DFT results

Task: estimate the transition-state theory on rev-vdW-DF2//r2SCAN+rVV10 result for ZrCl4 adsorbed on a full inhibitor layer of butanethiol (bound by BuSH + OH* → C4H9S* + H2O; 3.3 per nm²), less one molecule per cell, on OH-terminated amorphous HfO₂ (6.7 OH nm⁻²) (slab cell with a surface area of 1.19 nm²) (remark: not checked against measurements; one patch of a glass that a learned potential made; with estimated vibrations).
Answer: Arrhenius activation energy E_a,des for desorption of the intact molecule, T = 250 °C 1.49 eV, log10 of the molecular desorption rate constant in s⁻¹ at 150 °C 1.3, log10 of the molecular desorption rate constant in s⁻¹ at 250 °C 4.7 and log10 of the molecular desorption rate constant in s⁻¹ at 350 °C 7.0

Q: What does transition-state theory on r2SCAN+rVV10 give for the reaction C5H7N2* + H2O → IMe + OH* at a full inhibitor layer of 1,3-dimethylimidazol-2-ylidene (bound by IMe → C5H7N2* + ½ H2; 3.4 per nm²) on pristine Cu(111) (1.48 nm² periodic slab, gas held at 10 Pa) (remark: this method missed its lab check on layers' densities and losses; the loss may only thin the layer)?
A: The log10 of the net rate per site in s⁻¹ at 150 °C, ignoring competing reactions is -2.8, the log10 of the net rate per site in s⁻¹ at 250 °C, ignoring competing reactions is -2.2, the log10 of the net rate per site in s⁻¹ at 350 °C, ignoring competing reactions is -1.7 and the log10 of the net rate per site in s⁻¹ at 450 °C, ignoring competing reactions is -1.4.

Q: What does transition-state theory on r2SCAN+rVV10 give for the reaction C3H7O* + H2 → iPrOH + H* at a full inhibitor layer of isopropanol (bound by iPrOH → C3H7O* + ½ H2; 4.0 per nm²) on pristine W(110) (1.48 nm² periodic slab, gas held at 10 Pa) (remark: this method missed its lab check on layers' densities and losses)?
A: The Arrhenius activation energy for desorption of the gaseous product at 250 °C is 0.49 eV, the log10 of the attempt frequency for desorption of the volatile product in s⁻¹ at 250 °C is 17.5 and the log10[k_des(product) (s⁻¹)] at 250 °C is 12.8.

Q: What does optB88-vdW//r2SCAN+rVV10 give for the reaction C4H9S* → C4H8 + SH* at a full inhibitor layer of butanethiol (bound by BuSH → C4H9S* + H*; 2.5 per nm²) on bare TiC(100) surface (slab cell with a surface area of 1.21 nm²) (remark: r2SCAN+rVV10 missed its lab check on layers' densities and losses)?
A: The energy barrier is 1.35 eV.

Q: What does HSE06-D3(BJ)//r2SCAN+rVV10 give for the reaction O-H* + MoO2Cl2 → O-MoO2Cl* + HCl at a full inhibitor layer of octylphosphonic acid (bound by OctPO3H2 → OctPO3H2*; 4.5 per nm²) on amorphous Al2O3 with 7.2 OH per nm² (1.11 nm² cell) (remark: not checked against measurements; one patch of a glass that a learned potential made; the reference layer relaxed to a lower form; the slab has a lower form)?
A: The overall energy change of reaction from isolated reactants to isolated products is 2.05 eV.

Q: What does transition-state theory on r2SCAN+rVV10 give for the reaction CCTBA → C12H9Co2O6* + H* (by C-H scission; CCTBA = dicobalt hexacarbonyl tert-butylacetylene) at a full inhibitor layer of aniline (bound by aniline → C6H6N* + ½ H2; 1.9 per nm²) on pristine Ru(0001) (1.57 nm² periodic slab, gas held at 10 Pa) (remark: not checked against measurements; from a constrained structure, not a true saddle; other bonds change too; the inhibitors move aside, over an unknown barrier; the top may be a constrained point on the way into the layer; with estimated vibrations)?
A: The log10 of the net rate per site in s⁻¹ at 150 °C, ignoring competing reactions is 4.1, the log10 of the net rate per site in s⁻¹ at 250 °C, ignoring competing reactions is 4.0 and the log10 of the net rate per site in s⁻¹ at 350 °C, ignoring competing reactions is 3.3.

Task: estimate the transition-state theory on rev-vdW-DF2//r2SCAN+rVV10 result for the reaction SiMe2(NMe2)2 → SiMe2(NMe2)* + NMe2* (SiMe2(NMe2)2 = bis(dimethylamino)dimethylsilane) on wurtzite CoO(0001) with 5.7 bridging OH per nm² (a model of cobalt's native oxide) (1.40 nm² cell, gas at 10 Pa) (remark: this method missed its lab check on sticking probabilities; includes a rearrangement of the surface; the product can fall back, so it assumes a further step that takes 1 s; this method nearly closes the oxide's gap).
Answer: log10 of the net rate per site in s⁻¹ at 150 °C, ignoring competing reactions -3.5, log10 of the net rate per site in s⁻¹ at 250 °C, ignoring competing reactions -3.6, log10 of the net rate per site in s⁻¹ at 350 °C, ignoring competing reactions -5.1 and log10 of the net rate per site in s⁻¹ at 450 °C, ignoring competing reactions -6.4

Task: estimate the r2SCAN+rVV10 result for the reaction Si-H* + Ru(dmbd)(CO)3 → Si-Ru(CO)3(dmbd·H)* (Ru(dmbd)(CO)3 = tricarbonyl(2,3-dimethylbutadiene)ruthenium) on silicon (100)-(2×1) surface in which every dimer carries one OH group and one hydrogen atom (OH always on the same side of the row) (slab cell with a surface area of 1.18 nm²) (remark: this method missed its lab check on barriers; the saddle may be that of another motion).
Answer: energy barrier with respect to the adsorbed state 1.44 eV and apparent barrier (transition state vs. separated reactants) 0.74 eV

Q: What does optB88-vdW//r2SCAN+rVV10 give for the reaction [C4H9S]* + RuCpEt(CO)2 → [C4H9S]Ru(C5H5)Et(CO)* + CO (RuCpEt(CO)2 = dicarbonyl(cyclopentadienyl)(ethyl)ruthenium) at a full inhibitor layer of butanethiol (bound by BuSH → C4H9S* + ½ H2; 5.6 per nm²), less one molecule per cell, on bare TiN(100) surface (slab cell with a surface area of 1.78 nm²) (remark: not checked against measurements; other bonds change too; the reference layer relaxed to a lower form)?
A: The overall energy change of reaction from isolated reactants to isolated products is 1.76 eV.

Task: estimate the optB88-vdW//r2SCAN+rVV10 result for the reaction O-H* + Mo(PhEt)2 → O-Mo(PhEt)(PhEt·H)* (Mo(PhEt)2 = bis(ethylbenzene)molybdenum) on dried a-SiO₂ substrate with strained Si exposed at the surface and free OH at 1.4 groups/nm² (slab cell with a surface area of 1.45 nm²) (remark: r2SCAN+rVV10 missed its lab check on barriers; a lower path may exist; one patch of a glass that a learned potential made; the slab has a lower form).
Answer: energy barrier with respect to the adsorbed state 1.61 eV and apparent barrier (transition state vs. separated reactants) 0.24 eV

Task: estimate the optB88-vdW//r2SCAN+rVV10 result for the reaction Ru(dmbd)(CO)3 → Ru(dmbd)(CO)2* + CO (Ru(dmbd)(CO)3 = tricarbonyl(2,3-dimethylbutadiene)ruthenium) on OH-terminated amorphous InGaZnO₄ (6.9 OH nm⁻²) (slab cell with a surface area of 1.16 nm²) (remark: not checked against measurements; one patch of a glass that a learned potential made; the slab has a lower form).
Answer: reaction energy to the adsorbed products, relative to the separated reactants -0.07 eV, overall energy change of reaction from isolated reactants to isolated products 0.30 eV and energy required to desorb the gaseous product 0.36 eV

Task: estimate the transition-state theory on optB88-vdW//r2SCAN+rVV10 result for the reaction N-H* + Ru(C6H6)(chd) → N-Ru(chd)(C6H6·H)* (Ru(C6H6)(chd) = (benzene)(1,3-cyclohexadiene)ruthenium) on (0001) surface of β-Si₃N₄ with 6.0 OH and 6.0 NH groups per square nanometre (1.50 nm² periodic slab, gas held at 10 Pa) (remark: r2SCAN+rVV10 missed its lab check on sticking probabilities; a lower path may exist; a structure isn't fully relaxed; other bonds change too; the saddle may be that of another motion; the slab has a lower form; with estimated vibrations).
Answer: log10 of the first-order rate constant for reaction of the adsorbed species, in s⁻¹, at 250 °C -17.2

Q: What does transition-state theory on optB88-vdW//r2SCAN+rVV10 give for tetrakis(ethylmethylamido)hafnium adsorbed on fully OH-covered 4H-SiC(0001) with one OH on each top Si site (slab cell with a surface area of 1.80 nm²) (remark: not checked against measurements; on the hexagonally stacked one of this polytype's two terraces)?
A: The Arrhenius activation energy E_a,des for desorption of the intact molecule, T = 250 °C is 0.93 eV, the log10 of the molecular desorption rate constant in s⁻¹ at 150 °C is 8.6, the log10 of the molecular desorption rate constant in s⁻¹ at 250 °C is 10.8, the log10 of the molecular desorption rate constant in s⁻¹ at 350 °C is 12.2 and the log10 of the molecular desorption rate constant in s⁻¹ at 450 °C is 13.2.

Q: What does r2SCAN+rVV10 give for the reaction MoO2Cl2 → MoO2Cl* + Cl* at a full inhibitor layer of benzenethiol (bound by PhSH → C6H5S* + ½ H2; 2.0 per nm²) on bare Mo(110) (1.54 nm² cell) (remark: the inhibitors move aside, over an unknown barrier)?
A: The Bader charge of the reacting Cl atom at the transition state is -0.64 e.

Q: What does transition-state theory on r2SCAN+rVV10 give for bis(ethylcyclopentadienyl)ruthenium adsorbed on a full inhibitor layer of butanethiol (bound by BuSH + OH* → C4H9S* + H2O; 4.1 per nm²), less one molecule per cell, on amorphous MoO₃ surface bearing 4.1 OH groups per square nanometer, a model of the native oxide on Mo metal (slab cell with a surface area of 1.46 nm²) (remark: not checked against measurements; one patch of a glass that a learned potential made; with estimated vibrations)?
A: The Arrhenius activation energy E_a,des for desorption of the intact molecule, T = 250 °C is 0.88 eV, the log10(A_des / s⁻¹) for molecular desorption at 250 °C is 18.2, the log10 of the molecular desorption rate constant in s⁻¹ at 150 °C is 7.7, the log10 of the molecular desorption rate constant in s⁻¹ at 250 °C is 9.8 and the log10 of the molecular desorption rate constant in s⁻¹ at 350 °C is 11.1.

Q: What does transition-state theory on rev-vdW-DF2//r2SCAN+rVV10 give for the reaction N-H* + Ru(EtCp)2 → N-Ru(EtCp)* + EtCpH (Ru(EtCp)2 = bis(ethylcyclopentadienyl)ruthenium) on θ-TaN(0001) slab with a complete layer of NH sitting where the next N atoms would be (0.89 nm² periodic slab, gas held at 10 Pa) (remark: not checked against measurements; its electronic state is in doubt)?
A: The Arrhenius activation energy for desorption of the gaseous product at 250 °C is 0.54 eV and the log10[k_des(product) (s⁻¹)] at 250 °C is 11.9.

Q: What does optB88-vdW//r2SCAN+rVV10 give for the reaction Hf(NMe2)4 → Hf(NMe2)3* + NMe2* (Hf(NMe2)4 = tetrakis(dimethylamido)hafnium) on bare Ir(111) (1.02 nm² cell) (remark: r2SCAN+rVV10 missed its lab check on barriers; crowded by its periodic images; the saddle may be that of another motion)?
A: The energy barrier with respect to the adsorbed state is 0.79 eV and the apparent barrier (transition state vs. separated reactants) is -2.72 eV.